Calculated properties

SbAlSe3 (P3m1)
functional: HSEsol
computed width of the largest electronic gap close to E$_{F}$: 1.288 eV
computed energy gap between occupied and unoccupied states: 1.288 eV

HfSiO$_{4}$(010) slab (Cmmm, no. 65), film thickness 12.9 Å
functional: PBE
computed energy gap: 1.69 eV
expt.: bulk HfSiO4 (amorphous): band gap = 6.0 eV

SrPtIn2 (Cmcm)
functional: MACE-MPA-0 (machine-learned potential)
V/N: 25.1 Å^3/atom

SnSSe (C2/m)
functional: PBEsol+D3(BJ)
computed minimum vertical band gap: 0.973 eV

MoSTe (P6$_{3}$mc, no. 186), two-dimensional structure, 2-layer stack
functional: r2SCAN+D3(BJ)
electron work function: 3.33 eV

SnSi$_{5}$C$_{6}$ (Cm, no. 8), Ge$_{\mathrm{Si}}$ defect (site 1 of 5), 1 in every 10 substituted
functional: optB88-vdW
computed width of the largest electronic gap close to E$_{F}$: 1.123 eV
computed energy gap between occupied and unoccupied states: 1.123 eV

TlScS2 (P63/mmc), neutral Tl vacancy, under +1% of biaxial strain in the (0001) plane, 32-atom cell
functional: PBEsol
avg. 1NN radial relaxation around the defect (+ outward, − inward): 0.040 angstrom
maximum displacement of a host atom from its unrelaxed position: 0.043 angstrom

TiW (Cmmm), (100) surface, 9.4 Å film
functional: PBEsol
electron work function: 3.88 eV